Computed values

Calculations on Ba₂OBrI (C2/m, monoclinic) (in the Sr₂OBrI lattice) with r2SCAN (remark: without LO-TO splitting) yield a highest-frequency Γ mode without LO–TO splitting of 437 1/cm.
Calculations on Ag₄Cu (I4/mmm, tetragonal) with BEEF-vdW yield a ΔH_f of 0.0 eV/atom.
Calculations on TaAl3 (Pm-3m) with HSE06 (remark: without LO-TO splitting) yield a highest-frequency Γ mode without LO–TO splitting of 339 1/cm.
Calculations on K₂S (potassium sulphide) (Fm3̄m, cubic) with PBEsol yield a ΔH_f of -1.1 eV/atom. Experiment gives it a formation enthalpy of -91 kcal/mol (298 K).
Calculations on Ag2CuIn (Imm2) with r2SCAN yield a N(E) within ~0.2 eV of E_F of 0.276 states/eV per atom, an average Fermi velocity of 12.90 10⁵ m/s, a Drude ħω_p (rms average over x, y and z) of 8.801 eV and a directionally averaged resistivity–mean free path product of 8.632 10⁻¹⁶ Ω m².
With r²SCAN+D3(BJ), we obtain for Li₄AgBr₅ (R3m, rhombohedral) a calculated energy band gap of 3.0 eV.
Calculations on Mg₅TiAl₂ (C222, orthorhombic) with PBEsol yield a lowest zone-centre optic mode frequency (negative when imaginary) of 108.0 1/cm.
With HSE06, we obtain for InGa2BSb4 (Pm) (+3% biaxial strain in the (001) plane, other dimensions held) a strain-induced change in total energy of 19.43 meV per atom and an average in-plane stress (σ_xx + σ_yy)/2 (tensile > 0) of 3.529 GPa.